1. InGaZnO<sub>4</sub> in a low-density amorphous state at 5.24 g/cm³, Zn atom (neighbours O at 1.86, 1.90 and 2.11 Å; nearest metal Ga at 2.75 Å; 2.11 Å from the defect) at an O vacancy (charge +1; the missing O was bonded to 2 Ga and 1 Zn; nearest metals Ga at 1.8 Å, Ga at 1.8 Å, Zn at 2.1 Å, Zn at 2.9 Å and Zn at 3.6 Å): HSE06 on r2SCAN geometries (remark: a learned potential made the glass; the structure isn't a minimum in HSE06; this form is never the stable one in HSE06) site-projected s spin magnetisation (PAW sphere) 0.007 electrons, p component of the local spin magnetization in the PAW sphere 0.026 electrons, d-orbital spin population in the atom's PAW sphere 0.022 electrons